When ordered Hf0.25Zr0.5Ti0.25Se2 (space group P-42m, No. 111) is calculated with GGA-PBE (remark: without LO-TO splitting), the highest optical phonon frequency at Γ is 249 cm⁻¹.